{"formula": "(OH + H)/Si(100)-(2×1) with one pair on every dimer and all pairs oriented alike along the row", "case": "band of the O-H stretch of OH bonded to Si (one mode per cell) at the reacting site before the step O-H* + SiMe3(NMe2) → O-SiMe3* + HNMe2, 1.2 nm² cell", "xc": "DFT-PBEsol", "ν̃_harm [cm^-1]": 3676}
{"formula": "amorphous SiO2 with 4.1 OH per nm²", "case": "band of the antisymmetric Si-O stretch of O bonded to two Si (one mode per cell) at the reacting site after the step O-H* + SiMe3Cl → O-SiMe2Cl* + CH4, 1.5 nm² cell", "xc": "rev-vdW-DF2", "remark": "such values missed their lab check in r2SCAN+rVV10; one small patch, and a learned potential made the glass; the product may have lower forms", "ν̃_harm [cm^-1]": 1103}
{"formula": "β-Si3N4(0001) covered with NH2 (6.0 nm⁻²) and NH (6.0 nm⁻²)", "case": "band of the C-H stretch of CH3 bonded to N (the highest in wavenumber of 3 such; one mode per cell) at the reacting site after the step N-H* + HfCp(NMe2)3 → N-Hf(C5H5)(NMe2)2* + HNMe2, 1.5 nm² cell", "xc": "rev-vdW-DF2", "remark": "such values missed their lab check in r2SCAN+rVV10; the product may have lower forms", "ν̃_harm [cm^-1]": 3078}